First-principles data

[G₀W₀@HSE06 with spin-orbit coupling] rhombohedral Sb2Te3 (R-3m), start: HSE06: energy margin of the class assignment at the G0W0 level = 0.15 eV, E_inv (G0W0, negative for inverted bands) = -0.15 eV
[G₀W₀@HSE06 with spin-orbit coupling] rhombohedral Sb2TeBr (R-3m), start: HSE06: energy margin of the class assignment at the G0W0 level = 0.27 eV, E_inv (G0W0, negative for inverted bands) = 0.27 eV
[G₀W₀@HSE06 with spin-orbit coupling] BiGeTe3 (R-3), start: HSE06: energy margin of the class assignment at the G0W0 level = 0.46 eV, E_inv (G0W0, negative for inverted bands) = 0.46 eV
[G₀W₀@HSE06 with spin-orbit coupling] rhombohedral strontium tin telluride (SrSn3Te4) (R-3m), start: HSE06: energy margin of the class assignment at the G0W0 level = 0.70 eV, E_inv (G0W0, negative for inverted bands) = 0.70 eV